First-principles data

The reaction Hf* + 4 F* + 2 SiCl4(g) → Hf vacancy + HfF2Cl2(g) + 2 SiFCl3(g) at a top Hf atom (originally bonded to 6 F) on amorphous-phase HfF₄ (lateral cell area of 1.39 nm²) was studied in ωB97M-V//r2SCAN+rVV10 (remark: r2SCAN+rVV10 missed its lab check on which materials etch; one site of one small amorphous model), where its overall reaction energy per atom removed equals 2.37 eV. Within r2SCAN+rVV10, a surface Ru atom (bonded to 9 Ru, and to N of the adsorbate; 0.1 Å above the adsorbate-free surface's top heavy atom; one of 2 alike) beside the adsorbed product of the step SiMe3(NMe2) → SiMe3* + NMe2* on bare Ru(0001) (coverage 0.99 per nm²) (remark: the product may have lower forms) is found to have a shortest bond length Ru-Ru of 2.60 Å, a longest bond length Ru-Ru of 2.75 Å and a bond length Ru-N (to the adsorbate) of 2.13 Å. a freestanding (001)-oriented monoclinic Hf₀.₅Zr₀.₅O₂ (P21/c) thin film with a thickness of 12 cation layers (alternately stacked hafnium and zirconium planes, uncoated) was studied in r2SCAN+rVV10 (remark: not checked against measurements; the k-mesh can miss a band edge), where its ionisation energy (face with the higher vacuum level) equals 7.31 eV, its ionisation energy (face with the lower vacuum level) equals 7.02 eV, its electron affinity (face with the higher vacuum level) equals 3.64 eV, its electron affinity (face with the lower vacuum level) equals 3.35 eV and its calculated band gap (counting any surface states) equals 3.68 eV. Within ωB97M-V//ωB97X-D3(BJ), the gas-phase dissociation CH2=CMeCOOMe → CH3C(CH2)C(O)OCH2 + H (parent molecule: methyl methacrylate) (remark: not checked against measurements; a structure keeps a stray imaginary mode) is found to have a bond dissociation energy at 0 K of 4.18 eV. Within DD-PBE0 on HSE06 geometries, a substitutional cobalt impurity at the gallium site in indium gallium zinc oxide [P2/m, monoclinic] (Ga and Zn ordered in rows, charge 0, spin 2, about Cs symmetry, nucleus: Ga with 5 O at 1.88 to 2.10 Å, 3.08 Å from the atom with the most spin) (remark: the isotropic part lacks core polarization) is found to have an isotropic ⁶⁹Ga hyperfine coupling a of -7.91 MHz and an axial ⁶⁹Ga hyperfine coupling b (A∥ = a + 2b) of 0.46 MHz. The reaction SiH3CH3(g) → SiH2CH3* + H* (dissociative adsorption) at the two atoms of one dimer (bare Si and bare Si) on bare Si₀.₂₅Ge₀.₇₅(001)-2×1 surface (2.51 nm² slab cell) was studied in r2SCAN+rVV10 (remark: not checked against measurements; one random arrangement of the alloy), where its adsorption energy before reaction (negative if bound) equals -0.54 eV and its reaction energy (from the separated reactants to the product) equals -2.28 eV. MoO2Cl2 adsorbed on a full inhibitor layer of 1,2,4-triazole (bound by triazole + OH* → C2H2N3* + H2O; 2.7 per nm²), less one molecule per cell, on amorphous Al₂O₃ with 7.2 OH/nm² (lateral cell area: 1.11 nm²) was studied in HSE06-D3(BJ)//r2SCAN+rVV10 (remark: not checked against measurements; one patch of a glass that a learned potential made; the slab has a lower form), where its molecular adsorption energy (negative if bound) equals -1.55 eV. the gas-phase reaction [AlMe2(OEt)]2 → 2 AlMe2(OEt) was studied in ωB97M-V//PBE0-D3(BJ) (remark: not checked against measurements), where its dissociation enthalpy at 298 K equals 249.3 kJ/mol, its Gibbs energy of reaction at 298 K and 1 bar equals 181 kJ/mol, its Gibbs energy of reaction at 500 K and 1 bar equals 134 kJ/mol and its Gibbs energy of reaction at 700 K and 1 bar equals 90 kJ/mol. Within transition-state theory on HSE06-D3(BJ)//r2SCAN+rVV10, the reaction O-Zr(C5H5)(NMe2)2* + H → O-Zr(C5H5)(NMe2)(NMeCH2)* + H2 (hydrogen abstraction by a radical; following O-H* + ZrCp(NMe2)3 → O-Zr(C5H5)(NMe2)2* + HNMe2; the grafted Zr is bonded to one O of the surface) on α-cristobalite SiO2(101) with 4.9 single silanols per nm² (1.63 nm² cell) (remark: not checked against measurements) is found to have a log10 of the rate of crossing the barrier in s⁻¹ (from the gas at 1 Torr, per free site, 100 °C) of 5.1, a log10 of the rate of crossing the barrier in s⁻¹ (from the gas at 1 Torr, per free site, 200 °C) of 5.2, a log10 of the rate of crossing the barrier in s⁻¹ (from the gas at 1 Torr, per free site, 300 °C) of 5.3 and a log10 of the rate of crossing the barrier in s⁻¹ (from the gas at 1 Torr, per free site, 400 °C) of 5.3. Within ωB97M-V/SMD//B3LYP-D4, Si–N bond cleavage by HF together with H₃O⁺ in the silicon nitride cluster model Si(NH₂)₃-NHSi(NH₂)₃ in aqueous solution (3 additional explicit water molecules, 1 M preassociated etchant, associative pathway) (remark: this method missed its lab check) is found to have an electronic energy of the third intermediate relative to the separated reactants (adduct) of -193.6 kJ/mol, an electronic energy of the fourth transition state relative to the separated reactants (H transfer) of -188.8 kJ/mol, an electronic energy of the fourth intermediate relative to the separated reactants (adduct) of -226.1 kJ/mol, an electronic energy of the fifth transition state relative to the separated reactants (H transfer) of -213.0 kJ/mol, an electronic energy of the fifth intermediate relative to the separated reactants (adduct) of -264.2 kJ/mol and an electronic energy of the sixth transition state relative to the separated reactants (H transfer) of -222.1 kJ/mol. An O atom (bonded to 3 In; 3.74 Å from the defect) at interstitial H (charge -1; as a hydroxyl; nearest metals Ga at 2.3 Å, In at 2.6 Å, Ga at 2.7 Å, In at 3.0 Å and Ga at 3.5 Å) in amorphous InGaO_x (In/Ga = 2/1) was studied in HSE06 on r2SCAN geometries (remark: such values missed their lab check; a learned potential made the glass; it may ionize in a larger cell; metals trap two of the electrons, and in HSE06 such forms are almost never as stable as charge +1; includes a lasting rearrangement of the glass; the sign means little, as η is near 1), where its quadrupole coupling C_Q of ¹⁷O equals 5.32 MHz. Within HSE06, V_O + 2H near the interface of a-Al₂O₃ on bixbyite In₂O₃(001) (in the bixbyite In₂O₃ region, d = 2.4 Å from interface 1) (remark: one site in one model) is found to have a net spin moment (charge state +2) of 0.00 μB.